DFT results

compound, space group, case, theory, remark, result
N2H4 adsorbed on the clean Cu(111) surface, -, molecularly adsorbed at 1.14 per nm², r²SCAN+rVV10, -, closest bonding distance of adsorbate N to surface Cu 2.15 angstrom; maximum adsorption-induced N–N bond length change 0.015 angstrom; largest N-H bond length change upon adsorption 0.008 angstrom
wurtzite GaN, P63mc, "Mn on Ga's site, charge -1, spin 5/2, about C3v symmetry, nucleus: Ga with 4 N at 1.90 to 1.96 Å, 3.19 Å from the atom with the most spin, mean of 6 alike", r²SCAN on HSE06 geometries, -, ⁶⁹Ga quadrupolar coupling constant CQ -12.4 MHz; Voronoi spin population of the atom 0.011 electrons
InGaZnO4 quenched into the amorphous state at 3 K ps⁻¹, -, "O atom (of a hydroxyl; neighbours Ga at 1.90 Å (which has 4 O), Ga at 2.03 Å (5 O); H at 0.978 Å; 0.98 Å from the defect) at interstitial H (charge +1; as a hydroxyl; nearest metals Ga at 2.3 Å, Ga at 2.4 Å, In at 2.6 Å, Ga at 3.0 Å and Ga at 3.0 Å)", LAK on r²SCAN geometries, such values missed their lab check; a learned potential made the glass, ¹⁷O C_Q 5.36 MHz; electric field gradient asymmetry parameter 0.84
free pair of neutral arsenic and technetium atoms, -, "lowest-lying state found, measured from the free-atom dissociation limit", scalar-relativistic LDA, not checked against measurements, E_int at R = 1.3 Å 37.48 eV; E_int at R = 1.4 Å 21.86 eV; E_int at R = 1.5 Å 11.56 eV; E_int at R = 1.6 Å 4.935 eV; E_int at R = 1.8 Å -1.848 eV; E_int at R = 2 Å -4.132 eV
Si2N2O, Cmc21, "vacancy of Si, charge -1, spin 1/2, about C1 symmetry, nucleus: Si with 2 O at 1.66 to 1.81 Å and 3 N at 1.81 to 2.01 Å, part of the defect, 3.55 Å from the atom with the most spin", PBEsol on HSE06 geometries, this charge is never the stable one, Voronoi spin population of the atom 0.000 electrons
one Cd atom on free-standing graphene with a six-atom hole (one ring), -, "where it lands, in a periodic sheet of 66 atoms", r²SCAN+rVV10, -, electron work function at the surface on the atom's side 4.58 eV
gas-phase dissociative ionization e⁻ + AlH(NEtMe2) → AlH + NEtMe2⁺ + 2 e⁻, -, -, PBE0-D3(BJ)//ωB97X-D3(BJ), not checked against measurements, thermodynamic threshold (T = 0 K) 8.21 eV
gas-phase reaction BCl2(NEt2) → BHCl2 + EtN=CHMe, -, -, ωB97M-V//PBE0-D3(BJ), not checked against measurements, 298 K reaction enthalpy 213.1 kJ/mol; reaction Gibbs free energy at 298 K and 1 bar 156 kJ/mol; reaction Gibbs free energy at 500 K and 1 bar 116 kJ/mol; reaction Gibbs free energy at 700 K and 1 bar 76 kJ/mol